DFT results

compound, symmetry, system, theory, remark, result
"pyridine adsorbed on TiN(111), with a full layer of O in the places of the next N, and H on one O in three", -, 1.08 intact molecules per nm², RPA@PBEsol//r2SCAN+rVV10, not checked against measurements; an idealized termination, adsorption energy (negative if bound) -0.70 eV
monoclinic HfO2, P21/c, "La on Hf's site next to interstitial H, net spin 2 μB at charge +2 and 1 μB at charge +1", HISS, the same atoms are lower as another defect; such values missed their lab check, "effective phonon energy (charge +2, along the +2/+1 configuration coordinate) 26 meV; relaxation energy (charge +1, from the geometry of charge +2) 1.48 eV; Huang Rhys factor (charge +1, from the geometry of charge +2) 46; effective phonon energy (charge +1, along the +2/+1 configuration coordinate) 28 meV; emission width at 0 K (electron capture at charge +2) 0.55 eV"